First-principles data

We ran r2SCAN+U+rVV10 on CdI2-type nickel(IV) oxide (at 600 K) and found that its intragranular κ_lat along the a axis (grain size 100 nm) is 99 W m⁻¹ K⁻¹, its phonon thermal conductivity in the b direction inside one 100 nm grain is 99 W m⁻¹ K⁻¹ and its c-axis κ_ph within one 100 nm crystallite is 1.5 W m⁻¹ K⁻¹.

We ran r²SCAN on Th3P4-type La3Te4 and found that its ω_p is 2.0 eV, its r.m.s. band velocity at the Fermi level is 0.22 ×10⁶ m/s, its N(E_F) for both spins is 1.03 per eV per atom, its electron–phonon mass-enhancement parameter λ is 0.90, its transport electron-phonon coupling constant is 0.88 and its λ_tr-weighted median phonon energy is 8.0 meV.

We ran r2SCAN and PBEsol+U on monoclinic MnZrS3 (P21/m) and found that its maximum polar-mode LO frequency ω_LO is 374 cm⁻¹.

We ran r²SCAN on orthorhombic LiSiON (Pca21) and found that its high-frequency dielectric constant is 3.18, its ionic part of the relative permittivity is 3.94, its refr. index is 1.78, its optical anisotropy Δn is 0.117, its sub-bandgap reflectance is 0.079 and its high-frequency polarizability α_∞ is 3.93 Å³ per formula unit.

When SrIr2In2 (I4/mmm) is calculated with r²SCAN, the ω_p is 4.4 eV, the r.m.s. band velocity at the Fermi level is 0.66 ×10⁶ m/s, the logarithmic average phonon frequency ω_log is 9.4 meV, the ħω̄_2 is 12 meV, the electron-phonon coupling constant λ times mean square phonon energy is 42 meV² and the median phonon energy weighted by α²F(ω)/ω is 8.7 meV.

We ran HSE06 + SOC on negative charge carriers (e⁻) in monoclinic SrBiGaO5 (C2/c) and found that its Seebeck coefficient α for a doping density of 1e+18/cm³ at 600 K is -459 μV/K, its Seebeck coefficient α for a doping density of 1e+19/cm³ at 600 K is -265 μV/K and its Seebeck coefficient α for a doping density of 1e+20/cm³ at 600 K is -102 μV/K.

When tetragonal MgHgCd2Se4 (I-42m) is calculated with r2SCAN+rVV10 and r2SCAN, the most intense Raman peak is 67 cm⁻¹, the integrated intensity of the strongest Raman line as a percentage of the total is 45, the scattering efficiency of the strongest Raman-active phonon is 470 ×10⁻⁹ per cm per sr, the differential Raman cross section per unit volume summed over all lines is 1000 ×10⁻⁹ per cm per sr and the average high-frequency dielectric constant ε_∞ is 6.50.

We ran r²SCAN on orthorhombic CuGaSeS (I212121) (remark: signs depend on the cell's orientation) and found that its frequency-doubling coefficient d14 is 32.5 pm/V.

We ran r²SCAN on tetragonal MgGa2SiN4 (I-42m) (at 600 K) and found that its ω at 50% κ_ph accumulation (100 nm grains) is 139 cm⁻¹ and its ω at 90% κ_ph accumulation (100 nm grains) is 287 cm⁻¹.

We ran r²SCAN on trigonal SrZrTeO6 (P312) and found that its largest longitudinal piezoelectric stress constant is 0.21 C/m², its maximum longitudinal piezoelectric strain constant is 2.3 pC/N, its maximum shear piezoelectric coefficient d is 4.8 pC/N, its absolute value of the hydrostatic piezoelectric charge coefficient is 0.0 pC/N, its maximum longitudinal piezoelectric voltage coefficient is 20.8 mV m/N and its largest squared electromechanical coupling coefficient for thickness vibration is 0.2 %.

When negative charge carriers (e⁻) in tetragonal MgGeSb2 (I-42d) is calculated with r2SCAN + SOC (remark: The undoped crystal's own electrons and holes change the coefficient by 10 μV/K or more up to 10¹⁸ per cm³ at 600 K and up to 10¹⁹ at 900 K, and the second set's often at heavier doping and lower temperature too. Those values hang on the gap, and on giving electrons and holes the same relaxation time. r2SCAN usually makes a gap too narrow. HSE06 gives these bands a gap of 0.87 eV), the Seebeck coefficient α for a doping density of 1e+18/cm³ at 600 K is -603 μV/K, the Seebeck coefficient α for a doping density of 1e+19/cm³ at 600 K is -418 μV/K, the Seebeck coefficient α for a doping density of 1e+20/cm³ at 600 K is -238 μV/K and the Seebeck coefficient α for a doping density of 1e+21/cm³ at 600 K is -92 μV/K.

When orthorhombic CaZr2TeO8 (Cmmm) is calculated with r²SCAN, the isochoric specific heat capacity (298 K) is 0.471 J g⁻¹ K⁻¹.